First-principles data

AlBNP (#187), (0001) biaxial strain, ε = -0.75% | PET-OMat-S+D3(BJ) (machine-learned potential) | atomic volume 14 Å^3/atom
CoCu (P-6m2) | r2SCAN meta-GGA | magnetic moment 0.9 μB/atom
ZrGe5N8 (#166) | r2SCAN meta-GGA | atomic volume 11 Å^3/atom
cobalt platinum lead germanide (Co2Pt2PbGe) (#187) | DFT (PBEsol) | theoretical density 14.21 g/cc | average distance from each atom to its closest neighbor 2.523 Å | cell parameter a 4.410 Å | unit cell dimension c 5.465 Å | mean bond length between the Pb site and its 11 nearest neighbours 2.802 Å
Fe-Co-Pt-Ni compound FeCoPtNi (#47) | DFT (PBEsol) | distance from iron to the furthest atom in its first coordination sphere 2.585 Å
MgGeNP (#156), [11-20] axis strained uniaxially by -1% | PET-OMAD-S+D3(BJ) (machine-learned potential) | strain energy 0.830 meV per atom | stress along the uniaxial loading direction (positive for tension) -1.570 GPa
thallium bismuth selenide (TlBiSe2) (#166) | DFT (PBEsol) | atomic volume 29 Å^3/atom
Ag-Au-Sn compound Ag5AuSn2 (#38) | DFT (PBE) | density of states within about 0.2 eV of the Fermi energy 0.264 states/eV per atom
scandium aluminum oxide (ScAlO3) (#155) | DFT (PBE) (remark: doubtful) | effective mass of electrons 1.91 m₀
wurtzite CdS (P63mc) | DFT (PBE) | calculated E_gap 1.1 eV [observed: band gap 2.4 eV (bulk)]
titanium sulfide (TiS2), nanosheet | DFT (PBE) | average distance from each atom to its closest neighbor 2.429 Å | vertical height h between the lowest and highest atoms 2.846 Å | cell parameter a 3.409 Å | mean bond length between the Ti site and its 6 nearest neighbours 2.429 Å
ilmenite MgSnO3 | DFT-LDA | theoretical density 5.758 g/cc | average distance from each atom to its closest neighbor 2.028 Å | cell parameter a 5.234 Å | unit cell dimension c 13.94 Å | mean bond length between the Sn site and its 6 nearest neighbours 2.075 Å [observed: a = 5.234 Å (rhombohedral)]